Simulation summary

| Compound | System | Method | Remark | Thermochemical threshold at 0 K [eV] |
|---|---|---|---|---|
| gas-phase dissociative electron attachment e⁻ + P(vinyl)3 → P(vinyl)2⁻ + C2H3 | - | ωB97M-V//ωB97X-D3(BJ) | not checked against measurements | 1.84 |
| electron ionization of gaseous RuCl(NH₂) with neutral loss of RuCl to leave NH₂⁺ and 2 free electrons | - | ωB97M-V//ωB97X-D3(BJ) | not checked against measurements | 14.02 |
| PF₃ + F⁺ + 2e⁻ channel in the electron ionization of gas-phase PF₄ | - | ωB97M-V//ωB97X-D3(BJ) | not checked against measurements | 19.73 |
| gas-phase DEA pathway of Ta(NH₂)₄ with Ta(NH₂)₃⁻ as the ionic fragment and NH₂ as the neutral fragment | - | B2GP-PLYP-D3(BJ)//ωB97X-D3(BJ) | not checked against measurements; spin-contaminated | 4.13 |
| dissociative electron ionisation of an isolated H₂CN molecule into CH₂⁺, atomic nitrogen and 2 outgoing electrons | parent molecule: methaniminyl radical | ωB97M-V//ωB97X-D3(BJ) | not checked against measurements | 16.78 |
| gas-phase electron-impact dissociative ionization AcOH + e⁻ → CH₂C(O)OH⁺ (rearranged) + H + 2e⁻ | parent molecule: acetic acid | CCSD(T)//ωB97X-D3(BJ) | - | 12.33 |
| dissociative attachment process e + AlF₂(NH₂) → F + AlF(NH₂)⁻ in the gas phase | - | r2SCAN-D4//ωB97X-D3(BJ) | not checked against measurements | 5.36 |
| ionizing electron–YCl₂(NCO) collision in the gas phase that yields the YCl₂ cation, a neutral NCO fragment and 2 free electrons | - | CCSD(T)//ωB97X-D3(BJ) | not checked against measurements | 12.00 |
| the gas-phase dissociative ionization e⁻ + AlH(nBu) → Al(nBu) + H⁺ + 2 e⁻ | - | CCSD(T)//ωB97X-D3(BJ) | not checked against measurements | 15.59 |
| process e⁻ + Re(OH)₄ → Re(OH)₃ + OH⁻ (dissociative attachment, gas phase) | - | CCSD(T)//ωB97X-D3(BJ) | not checked against measurements | 1.67 |
| gas-phase dissociative ionization e⁻ + Mo(NtBu)(OH) → Mo(NtBu)⁺ + OH + 2 e⁻ | - | PBE0-D3(BJ)//ωB97X-D3(BJ) | not checked against measurements | 10.87 |
| loss of Cl⁻ from RuCl(CO)₄ on gas-phase electron attachment to leave neutral Ru(CO)₄ | - | B2GP-PLYP-D3(BJ)//ωB97X-D3(BJ) | not checked against measurements | -0.91 |
| process e⁻ + SnCl₃(NSi₂H₆) → SnCl₃ + NSi₂H₆⁻ (dissociative attachment, gas phase) | - | B2GP-PLYP-D3(BJ)//ωB97X-D3(BJ) | not checked against measurements | 0.51 |
| the gas-phase dissociative electron attachment e⁻ + TiClBr → TiCl + Br⁻ | - | CCSD(T)//ωB97X-D3(BJ) | not checked against measurements | 1.23 |
| formation of the AlBr₂⁺/F⁻ ion pair in electron collisions with free AlFBr₂ molecules | - | r2SCAN-D4//ωB97X-D3(BJ) | not checked against measurements | 10.78 |
| gas-phase dissociative electron attachment e⁻ + nPrCOOH → CH3CH2CHC(O)OH + H⁻ | parent molecule: butyric acid | CCSD(T)//ωB97X-D3(BJ) | not checked against measurements | 3.28 |
| gas-phase ion-pair formation e⁻ + SiH2(py) → SiH(py)⁺ + H⁻ + e⁻ | py: pyridine | PBE0-D3(BJ)//ωB97X-D3(BJ) | not checked against measurements | 8.40 |
| gas-phase ion-pair formation e⁻ + Ga(SMe)3 → Ga(SMe)2⁺ + SMe⁻ + e⁻ | - | ωB97M-V//ωB97X-D3(BJ) | not checked against measurements | 8.24 |
| gas-phase dissociative electron attachment e⁻ + MoO2Cl(OiPr) → MoO2Cl + OiPr⁻ | - | B2GP-PLYP-D3(BJ)//ωB97X-D3(BJ) | not checked against measurements | 2.76 |
| electron ionization of gaseous InF(NH₂)₂ with neutral loss of InF(NH₂) to leave NH₂⁺ and 2 free electrons | - | B2GP-PLYP-D3(BJ)//ωB97X-D3(BJ) | not checked against measurements | 14.02 |
| the gas-phase dissociative electron attachment e⁻ + SnMe3(NC4H8) → SnMe2(NC4H8)⁻ + CH3 | ligand: pyrrolidino | r2SCAN-D4//ωB97X-D3(BJ) | not checked against measurements | 0.85 |
| the gas-phase dissociative ionization e⁻ + HfF4(OMe2) → HfF3(OMe2) + F⁺ + 2 e⁻ | - | r2SCAN-D4//ωB97X-D3(BJ) | not checked against measurements | 24.51 |
| WF₄ + H⁺ + 2e⁻ channel in the electron ionization of gas-phase WHF₄ | - | ωB97M-V//ωB97X-D3(BJ) | not checked against measurements | 15.73 |
| the gas-phase dissociative electron attachment e⁻ + CrO2(NH2)2 → CrO(NH2)2 + O⁻ | - | CCSD(T)//ωB97X-D3(BJ) | not checked against measurements; some of this molecule's thresholds have a large triples correction; a structure keeps a stray imaginary mode | 3.85 |